Computed values

Crystal; System; Functional; Remark; Mean Bader partial charge of C in the interlayer [e]; Shortest C–Si interatomic distance [Å]; Shortest C–Mo interatomic distance [Å]
MoSi2(110)/C/MoSi2(110) contact (C11b leads, 2.8 C atoms/nm²); listed in order from bottom to top, close-packed rows aligned in plane; r²SCAN; an idealized interface; -1.84; 1.87; 2.07